{"compound": "beta-Ga2O3", "system": "S substitutional on O (SO), charge +4, on the O site with 3 Ga at 1.84 to 1.94 Å", "method": "r2SCAN", "remark": "metastable, as the same atoms form a lower defect", "Q_Ga (Bader, single atom at r = 3.3 Å from the defect centre) [e]": 1.92, "Q_O (Bader, single atom at r = 3.4 Å from the defect centre) [e]": -1.28, "Q_O (Bader, single atom at r = 3.6 Å from the defect centre) [e]": -1.28, "Q_O (Bader, single atom at r = 3.9 Å from the defect centre) [e]": -1.29}
{"compound": "zinc-blende GaAs", "space_group": "F-43m", "system": "C on As's site next to Si on Ga's site, charge 0", "method": "r2SCAN", "mean QTAIM charge q(Ga) of 3 atoms 2.6 Å from the centre of the defect [e]": 0.81, "mean QTAIM charge q(As) of 3 atoms 3.0 Å from the centre of the defect [e]": -0.75, "mean QTAIM charge q(As) of 6 atoms 4.1 Å from the centre of the defect [e]": -0.67, "mean QTAIM charge q(As) of 2 atoms 4.8 Å from the centre of the defect [e]": -0.67, "mean QTAIM charge q(Ga) of 3 atoms 5.1 Å from the centre of the defect [e]": 0.67}
{"compound": "wurtzite GaN", "system": "N-site vacancy neighboring a Li substitutional on Ga (VN–LiGa), charge +1", "method": "r2SCAN", "Q_Ga (Bader, single atom at r = 3.9 Å from the defect centre) [e]": 1.61, "mean QTAIM charge q(N) of 2 atoms 3.9 Å from the centre of the defect [e]": -1.60, "mean QTAIM charge q(N) of 2 atoms 4.2 Å from the centre of the defect [e]": -1.59}